Computed values

r²SCAN+U gives Li2NiMn2AlO8 (space group C2/m, no. 12) (elements: Al and Ni) an energy cost of the most favourable interchange of one aluminum atom and one nickel atom of 0.17 eV.